{"compound": "Mn-Pd-Zn compound Mn2Pd9Zn", "space_group": "P4/mmm, #123", "method": "r2SCAN", "mean Bader basin volume (Mn) [Å³]": 10.8, "mean Bader basin volume (Pd) [Å³]": 16.0, "mean Bader basin volume (Zn) [Å³]": 11.3}
{"compound": "AgZnNiF6 (silver zinc nickel fluoride)", "space_group": "C2/c, #15", "method": "r2SCAN+U", "other spins edge below the valence band top [eV]": 0.18, "other spins edge above the conduction band bottom [eV]": 3.44}
{"compound": "Ba2Pr2Co4O11 (barium praseodymium cobalt oxide)", "space_group": "P2/m, #10", "method": "r2SCAN+U", "elastic constant (C46) [GPa]": -0.6}
{"compound": "Sc2W3Si4 (scandium tungsten silicide)", "space_group": "P21/c, #14", "method": "r2SCAN", "colour CIELAB (L*)": 75, "colour CIELAB (a*)": 2, "colour CIELAB (b*)": 2, "colour CIELAB (C*)": 3}
{"compound": "Rb2MnCrS4 (rubidium manganese chromium sulfide)", "space_group": "Fddd, #70", "method": "r2SCAN+rVV10", "bulk modulus [GPa]": 21}
{"compound": "Ta-V-Al compound Ta2V3Al", "space_group": "R-3m, #166", "method": "r2SCAN", "resistivity times mean free path along worst axis [×10⁻¹⁶ Ω m²]": 11.0}
{"compound": "LaFeTh2N5 (lanthanum iron thorium nitride)", "space_group": "I4/mcm, #140", "method": "r2SCAN", "field gradient Vzz (Th) [×10²¹ V/m²]": -30.9, "field gradient's asymmetry (Th)": 0.34, "quadrupole coupling size (Th) [MHz]": 2323, "highest NQR line (Th) [MHz]": 682}
{"compound": "Pd-Al compound PdAl7", "space_group": "Cmcm, #63", "method": "r2SCAN", "width of hyperbolic range [eV]": 0.00, "mean interband ε2 from 800 to 2500 nm": 124}